Simulation summary

1. beryllium cadmium sulfide BeCd₂S₃ [P3̄m1, no. 164]: r²SCAN+D3(BJ)-ATM atomic volume 17.4 Å3/atom
2. intermetallic MgAu₂ZnGa [P3m1, no. 156]: AM05 calculated bandgap energy 0.00 eV
3. Zr2CoSi2 [C2/m], -0.8% uniaxial strain along [010]: r2SCAN (remark: without LO-TO splitting) top zone-centre optical mode 426 cm⁻¹
4. CGe₃Pb₄ [P4̄m2, no. 115], under biaxial strain of -1.5% in the (001) plane: PBEsol softest optical mode frequency at q = 0 (negative if unstable) 22.17 cm⁻¹
5. K2GaO2F [P-3m1]: PBEsol softest optical mode frequency at q = 0 (negative if unstable) 91.53 cm⁻¹
6. Pt8Pd [I4/mmm]: PET-OMat-S (machine-learned potential) (remark: without LO-TO splitting) top zone-centre optical mode 176 cm⁻¹
7. Cu₂HgSe₄Si [I4̄2m, no. 121]: r2SCAN atomic volume 22.5 Å3/atom
8. cesium silver magnesium telluride CsAgMgTe₂ [I4̄m2, no. 119], +3% axial strain in the [100] direction: PBEsol+D3 energy relative to the unstrained structure 4.106 meV atom⁻¹, tension-positive uniaxial stress 1.343 GPa
9. intermetallic W₂Ta₃ [C2/m, no. 12]: HISS atomic volume 17.0 Å3/atom
10. intermetallic Nb₄Pd [Fmmm, no. 69]: WC N(E) within ~0.4 eV of EF 0.995 states/eV per atom
11. YZnSn2 [P4/nmm], -0.5% biaxial strain in the (001) plane: PBEsol softest optical mode frequency at q = 0 (negative if unstable) 57.63 cm⁻¹
12. intermetallic MgAg₃ [Pmmm, no. 47]: SevenNet-0 (machine-learned potential) ΔHf -0.14 eV atom⁻¹
13. vanadium zinc selenide VZnSe₂ [P4̄m2, no. 115]: MS-B86bl (remark: doubtful: it includes the strain energy of another functional's geometry) ΔHf -0.39 eV atom⁻¹
14. Ag₂AlBSeTe₃ [P1, no. 1]: PBEsol atomic volume 25.2 Å3/atom
15. lanthanum selenide La₂Se [Cmc2₁, no. 36]: r2SCAN atomic volume 34.9 Å3/atom
16. RbAg3Se2 [P-3m1], on the lattice of CsAg3Se2: r²SCAN50 calculated bandgap energy 5.04 eV
17. IrPtSn4 [P4/mmm], -1.6% biaxial strain in the (001) plane: LDA energy relative to the unstrained structure 5.123 meV atom⁻¹, direction-averaged in-plane stress σip (positive for tension) -2.096 GPa
18. TiSnTe4 [P3m1]: HSE06+D3(BJ) softest optical mode frequency at q = 0 (negative if unstable) 26.63 cm⁻¹
19. intermetallic YAuAgGa [Imm2, no. 44]: vdW-DF-C09 N(E) within ~0.4 eV of EF 0.374 states/eV per atom
20. Ga2TeS [P-3m1]: PET-OMat-S+D3(BJ) (machine-learned potential) atomic volume 25.6 Å3/atom
21. intermetallic HfTiIr₄Zn₂ [P4/mmm, no. 123]: PBEsol incompressibility 243 GPa
22. cesium yttrium mercury bromide CsYHgBr₆ [P312, no. 149], at a pressure of 3 GPa: MGGAC calculated bandgap energy 3.06 eV
23. ScZr2Al [P4/mmm]: PBEsol (remark: doubtful) average vF 2.315 10⁵ m/s
24. La₂O₅Se [Aem2, no. 39], at a pressure of 4 GPa: TPSSh calculated min. direct gap 4.276 eV
25. Sr2PdAg [P4/mmm]: HISS incompressibility 32 GPa
26. sodium calcium lead bromide Na₂CaPbBr₆ [R3, no. 146]: HSE06 softest optical mode frequency at q = 0 (negative if unstable) 46.83 cm⁻¹
27. cadmium mercury zinc selenide CdHgZn₂Se₄ [R3m, no. 160]: Stillinger-Weber (force field) atomic volume 25.2 Å3/atom
28. Ag₂Au₂Ca₂GeSi₃ [C2, no. 5]: HSE06 atomic volume 19.3 Å3/atom
29. NaBaAgSnS4 [I-4], at 2 GPa: PBEsol calculated bandgap energy 1.06 eV
30. silver aluminum selenide [P3m1, no. 156], +1.5% axial strain in the [11̄00] direction: evGW0@r²SCAN calculated bandgap energy 2.07 eV; vs lab value: unstrained AgAlSe2 (chalcopyrite, I-42d): band gap 2.55 eV
31. HfMoSe₃Te [P3m1, no. 156], with the lattice vectors of TiMoSe₃Te: revTPSS calculated bandgap energy 0.00 eV
32. intermetallic Nb₆Pt₃CuNi₂ [C2/m, no. 12]: PET-OMAD-S (machine-learned potential) (remark: without LO-TO splitting) top zone-centre optical mode 256 cm⁻¹